DFT results

formula	case	method	remark	calculated Eg(charged) − Eg(neutral) for the undoped host with as many holes in jellium [eV]	Drude effective mass of the pure host with as many valence-band holes on a homogeneous negative background [m0]	unscreened ħω_p (undoped host, same hole concentration in jellium) [eV]
SiGe (F-43m) with In on 3.12% of the Si sites (7.3×10²⁰ cm⁻³)	ordered alloy, periodic array of neutral dopants, at the undoped r2SCAN lattice, no spin-orbit coupling	LAK on r2SCAN geometries	the same calculation in HSE06 missed its lab check	0.015	0.335	1.74